Br3 Cd2 Cl3 K2 Te4 W2 (R3) was studied in r2SCAN with spin-orbit coupling, where its VB-edge spin splitting Δ$_{v}$ from r2SCAN equals 502 meV, its spin splitting at the bottom of the conduction band with the r2SCAN meta-GGA equals 50 meV and its valley splitting Δ$_{v}$ of the valence band edge at the r²SCAN level equals 502 meV.
Ca2 Hf2 O7 Sr1 (Cmc2$_{1}$) was studied in r2SCAN with spin-orbit coupling, where its VB-edge spin splitting Δ$_{v}$ from r2SCAN equals 10 meV, its spin splitting at the bottom of the conduction band with the r2SCAN meta-GGA equals 65 meV, its Rashba coupling strength α$_{R}$ at the bottom of the conduction band in r2SCAN equals 0.42 eV Å, its r²SCAN single-axis weight of the spin polarisation at the bottom of the conduction band equals 100 % and its overall single-axis fraction of the CBM spin texture (r2SCAN) equals 100 %.